DFT results

When a Si dangling bond (backed by three O) with added SH near the interface of nitrided SiO2 on Si(001) (depth in a-SiO2 = 5.9 Å, relative to interface 1) is calculated with r2SCAN (remark: one site in one model; the site was built around H, so may be tight; a lower structure may be missing; not checked against measurements), the passivation reaction energy (negative if exothermic) exchanging atoms with orthorhombic S8 and H2 molecules (Fermi level at mid-gap of Si) is -1.01 eV and the passivation reaction energy (negative if exothermic) from H2S, releasing 1/2 H2 (Fermi level at mid-gap of Si) is -0.72 eV.